Computed values

A (100) slab of MoTa<sub>4</sub> (~11 Å slab cut parallel to {210} of the cubic parent structure, with Nb occupying the outermost Ta sites) was studied in HSE06, where its density of states within about 0.2 eV of the Fermi level equals 0.806 states/eV per atom.

Si substituting for As in MgPt5As (P4/mmm) (1 in 4) was studied in PBEsol, where its density of states within about 0.4 eV of the Fermi level equals 0.489 states/eV per atom.

Within HSE06, Pd<sub>4</sub>Gd<sub>2</sub>Si<sub>3</sub>Ge (Amm2) is found to have a net moment of 1.43 μB per atom.

Within r²SCAN, Cd substituting for Cu in CuInTe2 (Pmn21) (1 in 8) (remark: doubtful) is found to have a substitution energy of -0.05 eV.